First-principles data

Q: What does r2SCAN+rVV10 with HSE06 band edges give for $\mathrm{Pd_{i}}$ in InSb-I (in the growth that favours it most, with chemical potentials relative to the elements of -0.9 eV for Pd) (remark: an unsure finite-size correction; a lower state may be missing; not checked against measurements)?
A: The formation energy at the VBM for charge state 0 is 1.35 eV and the formation energy ΔE$_{f}$ with the Fermi level at the center of the bandgap is 1.35 eV.

Q: What does r2SCAN ΔSCF on r2SCAN+rVV10 geometries give for a C atom (in C5H2F6O2; bonded to 3 F and C; C-F 1.34 Å, C-C 1.52 Å) of reacted hexafluoroacetylacetone (enol) (inserted into a surface Si-Si bond) on F-terminated Si(100)-(2×1) (one F per dimer atom) (coverage 0.85 per nm²) (remark: its lab check passed, but had no case like this; other products may be lower)?
A: The C 1s core ionization energy (relative to the vacuum level of the surface with no adsorbate, calibrated using one experimental peak) is 297.77 eV.

Q: What does PBE0-D3(BJ)/SMD//B3LYP-D4 give for Si–N bond cleavage by F⁻ in the silicon nitride cluster model SiF$_{3}$-NHSi(NH$_{2}$)$_{3}$ in aqueous solution (3 further explicit waters, etchant at 1 mol/L, associative path) (remark: this method missed its lab check; the change with temperature is unreliable; ωB97M-V's Si-N barriers are far below those from measured etch rates)?
A: The log10(k$_{Eyring}$/s⁻¹) per bond at 80 °C with 1 mol/L etchant is 5.1.

Task: estimate the r2SCAN on HSE06 geometries result for the $\mathrm{H_{i}}$-$\mathrm{Be_{Al}}$ associate in wurtzite AlN (P6$_{3}$mc) (charge -1, spin 1/2, about Cs symmetry, nucleus: Al with 4 N at 1.87 to 1.90 Å, 4.0 Å from the atom with the most spin) (remark: this charge is never the stable one).
Answer: e²qQ/h of ²⁷Al 2.03 MHz and Voronoi spin population of the atom 0.010 electrons